DFT results

| Compound | Symmetry | System | Theory | Remark | Result | observed |
|---|---|---|---|---|---|---|
| MgCaO2 | R-3m | -2% biaxial strain in the (11-20) plane | PBEsol | - | V/N 11.1 Å³ per atom | - |
| ScBiO3 | Pm-3m | - | PBEsol | - | ΔEf -2.14 eV atom⁻¹ | - |
| GeBi2Te4 | - | nanosheet, +3% equibiaxial in-plane strain | revPBE | doubtful: the gap is so narrow that the bands may be crossed or inverted | theoretical bandgap energy 0.02 eV | - |
| Al4AsP3 | P-43m | - | PBE | without LO-TO splitting | highest optical phonon frequency at Γ 414 1/cm | - |
| In2PAs | P-4m2 | +3% biaxial strain in (001), no Poisson relaxation | PET-OMAD-S (machine-learned potential) | without LO-TO splitting | highest optical phonon frequency at Γ 272 1/cm | - |
| Sr2ZrPbO6 | Amm2 | - | mBJ | - | theoretical direct gap Eg,dir 2.061 eV | - |
| SiSn | P6_3mc | - | PET-OMat-S (machine-learned potential) | - | elastic constant C44 29.95 GPa; ν_VRH 0.230; calculated Vickers hardness (empirical relation) 5.243 GPa; longitudinal wave velocity of the polycrystalline aggregate 4.769 km/s; transverse acoustic velocity vT in polycrystalline form 2.824 km/s; elastic Debye temperature θD 306.7 K | - |
| zinc-blende GaP | F-43m | +4.5% shear strain between [110] and [001] | PBEsol+D3(BJ) | - | directional harmonic mean hole mass ⟨1/mh*⟩⁻¹ 0.219 m_0; E_strain 8.343 meV per atom; shear stress component 2.950 GPa | unstrained GaP (F-43m): hole mass 0.67 m_e (300 K) |